Simulation summary

## triclinic SrCaTa4Si8O28 in P1
r²SCAN results
theoretical density: 4.26 g/cm^3
E_hull (compound itself excluded from the hull): 36 meV atom⁻¹
E_coh: 6.74 eV atom⁻¹